DFT results

PBEsol run on cerium-doped ZrO₂ in the polar Pca2_1 phase, Ce on 6.25% of cation sites, (111) thin film, in-plane biaxial strain +3%, one Zr₃₀Ce₂O₆₄ quasirandom supercell, homogeneous ferroelectric switching along the Pbcm path in which O²⁻ penetrates the cation planes (remark: not checked against measurements) finished: energy barrier for polarization reversal = 159.8 meV per formula unit, energy offset of the reversed-polarization state from the starting state, without dopant migration = -8.7 meV per formula unit, ½ΔP on switching, c-axis component = 77.2 μC cm⁻²
HSE06 on r²SCAN+rVV10 geometries run on wurtzite Al0.83Sc0.17N with In on 2.08% of the cation sites, stress-free, one quasi-random Al39Sc8InN48 cell, uniform polarization reversal through the layered hexagonal structure (remark: not checked against measurements) finished: energy barrier for polarization reversal = 160.0 meV per formula unit
r²SCAN+rVV10 run on Ca,Mo-codoped polar orthorhombic HfO₂ (Pca2₁) with 6.25% Ca and 6.25% Mo on the cation sites, no applied stress, one quasirandom Hf₂₈Ca₂Mo₂O₆₄ supercell, single-domain homogeneous reversal, Pbcm-mediated, O crossing from one side of the cation planes to the other (remark: not checked against measurements) finished: energy barrier for polarization reversal = 145.1 meV per formula unit, energy offset of the reversed-polarization state from the starting state, without dopant migration = 2.6 meV per formula unit, ½ΔP on switching, c-axis component = 67.9 μC cm⁻²
LDA run on wurtzite Al₀.₆₇Sc₀.₃₃N containing 16.7 at.% lanthanum relative to total cations, (0001) film, -3% biaxial strain, one Al₂₄Sc₁₆La₈N₄₈ SQS, lowest-barrier unconstrained switching path found, 48 f.u. (remark: not checked against measurements) finished: energy barrier for polarization reversal = 39.1 meV per formula unit
r²SCAN+rVV10 run on polar orthorhombic (Pca21) Hf0.5Zr0.5O2 with Lu on 6.25% of the cation sites and compensating vacancies on 1.56% of the O sites, stress-free, one quasi-random Hf15Zr15Lu2O63 cell, lowest unconstrained path found for polarization reversal in 32 formula units (remark: not checked against measurements) finished: energy barrier for polarization reversal = 41.3 meV per formula unit
LDA run on polar orthorhombic (Pca21) Hf₀.₅Zr₀.₅O₂ with Yb on 6.25% of the cation sites and compensating vacancies on 1.56% of the O sites, zero stress, single Hf₁₅Zr₁₅Yb₂O₆₃ SQS cell, homogeneous polarization switching with polar and spacer layers interchanged (remark: not checked against measurements) finished: energy barrier for polarization reversal = 44.0 meV per formula unit, energy offset of the reversed-polarization state from the starting state, without dopant migration = 16.3 meV per formula unit, ½ΔP on switching, c-axis component = 51.6 μC cm⁻²
LDA run on polar orthorhombic (Pca21) Hf0.5Zr0.5O2 with Ce on 6.25% of the cation sites, (001) film at +1% biaxial strain, one quasi-random Hf15Zr15Ce2O64 cell, lowest unconstrained path found for polarization reversal in 32 formula units (remark: not checked against measurements) finished: energy barrier for polarization reversal = 40.6 meV per formula unit
HSE06 on r²SCAN+rVV10 geometries run on Si-doped polar orthorhombic (Pca2_1) ZrO₂ with Si on 6.25% of the cation sites and uncompensated vacancies on 1.56% of the O sites, zero stress, single Zr₃₀Si₂O₆₃ SQS cell, homogeneous polarization switching with polar and spacer layers interchanged (remark: not checked against measurements) finished: energy barrier for polarization reversal = 31.2 meV per formula unit